First-principles data

## anatase TiO₂ (I4₁/amd), Mg_Ti–Y_Ti center, q = -1
r2SCAN meta-GGA results
remark: such values missed their lab check, which had only other elements
Ti 2p XPS binding energy shift from the pristine host (initial-state approximation, one atom 2.9 Å away from the defect center): -0.71 eV
Ti 2p ΔBE (initial state, defective minus perfect crystal, 2-atom average at 3.4 Å from the defect center): -0.28 eV